Calculated properties

Q: What does r²SCAN give for VLaOTe$_2$ (space group #12)?
A: The maximum ρλ over the transport axes is 408 ×10⁻¹⁶ Ω m² and the spin polarization of the current is -36 %.

Q: What does r²SCAN give for the 99Ru Mössbauer resonance in Ru$_4$NiTi$_5$ (space group #123)?
A: The average Mössbauer isomer shift (IS) referenced to ruthenium metal is 0.04 mm/s.